DFT results

r2SCAN + transition-state theory with a kT/h prefactor run on near-interface V_O, SiO2 on the polar faces of Al0.25Ga0.75N, 3.0 Å into the amorphous SiO2 from interface 1, the metal face, (0001), of Al0.25Ga0.75N against SiO2, total charge 0, reaction: Si-Si + H2 → Si-H + H-Si (remark: one path at one site in one model; not checked against measurements) finished: log10 of the ZPE-corrected forward rate constant in s⁻¹ at 125 °C = 6.9, log10 of the ZPE-corrected forward rate constant in s⁻¹ at 400 °C = 9.6, decadic logarithm of the ZPVE-corrected rate constant of the reverse reaction in s⁻¹ at 125 °C = -9.1, decadic logarithm of the ZPVE-corrected rate constant of the reverse reaction in s⁻¹ at 400 °C = 0.1
ωB97M-V/SMD//B3LYP-D4 run on first transition state in the aqueous cleavage of the Si-Si bond of SiH(OH)2-SiH3 (a cluster model of silicon) by HF with H3O⁺, 3 further explicit waters, etchant at 1 mol/L, its parts already together, associative path; at this point: Si-F forms and 2 H transfers finished: Wiberg bond index of the Si–Si bond to the leaving group = 0.92, partial charge on the central Si from IAO population analysis = 1.25 e, IAO charge on the leaving Si = 0.29 e, WBI(Si–F, forming) = 0.29